Calculated properties

Q: What does DFT-r2SCAN give for orthorhombic ordered TiGe1.5Si0.5 (C222_1, no. 20)?
A: The cell volume per atom is 15.3 Å^3/atom.

Task: estimate the DFT-r2SCAN result for BaSrAu10 (Pmmm).
Answer: total DOS at the Fermi energy calculated with SOC 0.40 per eV per atom

Task: estimate the r²SCAN+U result for triclinic Ca2Cr3O8 (calcium chromium oxide) (P-1, no. 2).
Answer: average partial charge on calcium by Bader partitioning 1.62 e, average partial charge on chromium by Bader partitioning 2.06 e and average partial charge on oxygen by Bader partitioning -1.18 e

Q: What does DFT-r2SCAN give for Ca8Sn2Ge (C2/m)?
A: The magnitude of m_s(Ca) with SOC is 0.14 μ_B and the total spin moment (SOC included) is 3.80 μB per formula unit.

Q: What does r²SCAN+U give for tetragonal BaU4O10 (barium uranium oxide) (I4/mmm, no. 139)?
A: The cell volume per atom is 14.0 Å^3/atom.

Task: estimate the DFT-r2SCAN result for cubic Ir2CuSi (iridium copper silicide) (Fm-3m, no. 225).
Answer: plasma energy 6.20 eV, RMS Fermi velocity 8.20 ×10⁵ m/s and interconnect figure of merit ρλ 10.8 ×10⁻¹⁶ Ω m²

Task: estimate the DFT-r2SCAN result for monoclinic Pb2(SeO4)F2 (C2/c, no. 15).
Answer: electric field gradient V_zz at Pb 5.63 ×10²¹ V/m², η_Q(Pb) 0.76, electric field gradient V_zz at Se 2.43 ×10²¹ V/m², η_Q(Se) 0.81, electric field gradient V_zz at F -1.69 ×10²¹ V/m² and η_Q(F) 0.86

Q: What does DFT-r2SCAN give for SrSnSiO5 (C2/c)?
A: The crystal density is 5.05 g cm⁻³.

Q: What does DFT-r2SCAN give for hexagonal La-Mg-Pt-Au compound La3Mg3Pt2Au (P-62m, no. 189)?
A: The intensity reflection coefficient at 450 nm is 44 %, the intensity reflection coefficient at 550 nm is 60 %, the intensity reflection coefficient at 633 nm is 63 % and the intensity reflection coefficient at 650 nm is 62 %.

Q: What does r²SCAN+rVV10 give for K2GeBr2Cl2 (I4/mmm)?
A: The electric field gradient V_zz at Cl is 12.1 ×10²¹ V/m², the η_Q(Cl) is 0.17, the magnitude of e²qQ/h at the Cl site is 23.9 MHz and the position of the highest-frequency peak in the chlorine NQR spectrum is 12.0 MHz.

Q: What does DFT-r2SCAN give for monoclinic Ba-Au-Ga compound BaAu11Ga (C2/m, no. 12)?
A: The shortest Au–Ga bond length is 2.54 Å, the NN Au–Au separation is 2.76 Å and the shortest Ba–Au bond length is 3.43 Å.

Task: estimate the r²SCAN+rVV10 result for tetragonal Rb3Ca2Br7 (rubidium calcium bromide) (I4/mmm, no. 139).
Answer: electron effective mass for density of states calculations 0.39 m_e, conduction-band effective DOS at room temperature 6e+18 cm⁻³, energy difference between the first and second conduction bands 0.33 eV, effective hole mass 3.5 m_e, density-of-states mass m_d* for holes 4.6 m_e and valence band effective density of states N_v at room temperature 2.5e+20 cm⁻³

Task: estimate the DFT-r2SCAN result for triclinic PdSe2S2 (P-1, no. 2).
Answer: cell volume per atom 21.1 Å^3/atom

Task: estimate the r²SCAN+U result for Mo2O4(PO4) (P212121).
Answer: formation energy -2.10 eV atom⁻¹

Q: What does r²SCAN shifted to the HSE06 gap + spin-orbit coupling give for cubic K2MgPuO6 (potassium magnesium plutonium oxide) (Fm-3m, no. 225)?
A: The zero-frequency electronic refractive index is 2.20, the electronic dielectric constant is 4.84, the RI at 589 nm is 2.47, the photon energy hν at the 1 per micron onset of direct absorption is 1.94 eV, the calculated onset–gap separation (E_onset − E_gap) is 0.00 eV and the photon energy hν at the 10 per micron onset of direct absorption is 2.11 eV.

Task: estimate the DFT-r2SCAN result for monoclinic Ca-Pa-Ir compound Ca2PaIr2 (C2/c, no. 15).
Answer: real part of the dielectric constant at a wavelength of 633 nm 5.4 and imaginary dielectric function ε_2(633 nm) 18

Q: What does DFT-r2SCAN give for orthorhombic ordered Hf0.5Zr0.5Pd (Pmc2_1, no. 26)?
A: The bare Drude plasma energy is 2.91 eV, the smallest principal value of unscreened ħω_p is 2.80 eV, the lowest bulk plasmon energy is 12.84 eV, the Q_LSP (−ε′/ε″) at 633 nm is 0.11, the solar absorptance at zero transmittance is 44 % and the luminous transmittance of a 10 nm thick film is 28 %.

Q: What does DFT-r2SCAN give for tetragonal YGe2TaO8 (I-4m2, no. 119)?
A: The per-atom electron population of the occupied Y(4d) states is 1.1, the centroid of the occupied Y 4d PDOS (E_VBM = 0) is -2.60 eV, the per-atom electron population of the occupied Ge(4s) states is 0.5, the centroid of the occupied Ge 4s PDOS (E_VBM = 0) is -6.80 eV, the per-atom electron population of the occupied Ge(4p) states is 0.9 and the centroid of the occupied Ge 4p PDOS (E_VBM = 0) is -3.82 eV.

Q: What does DFT-r2SCAN give for tetragonal La2Rh3ZnAs4 (lanthanum rhodium zinc arsenide) (P-4m2, no. 115)?
A: The cell volume per atom is 18.9 Å^3/atom.

Task: estimate the DFT-r2SCAN result for tetragonal ordered ZrIn0.75Al0.25 (P4/mmm, no. 123).
Answer: bulk modulus B 103 GPa

Q: What does DFT-r2SCAN give for tetragonal Zr-Ru-Ga compound ZrRuGa5 (P4/mmm, no. 123)?
A: The electronic DOS at the Fermi energy is 0.33 per eV per atom.

Q: What does DFT-r2SCAN give for monoclinic Nb-Pd-Au compound Nb2Pd4Au3 (C2/m, no. 12)?
A: The electronic DOS at the Fermi energy is 0.34 per eV per atom.

Q: What does r²SCAN+rVV10 give for sulvanite Cu3NbTe4 (P-43m, no. 215)?
A: The per-atom electron population of the occupied Te(5p) states is 4.4 and the centroid of the occupied Te 5p PDOS (E_VBM = 0) is -2.94 eV.

Q: What does DFT-r2SCAN give for tetragonal Mg-Ni-Al compound MgNi2Al2 (P4/mbm, no. 127)?
A: The bare Drude plasma energy is 4.87 eV, the smallest principal value of unscreened ħω_p is 4.79 eV, the lowest bulk plasmon energy is 16.10 eV, the Q_LSP (−ε′/ε″) at 633 nm is 0.13, the solar absorptance at zero transmittance is 40 % and the luminous transmittance of a 10 nm thick film is 24 %.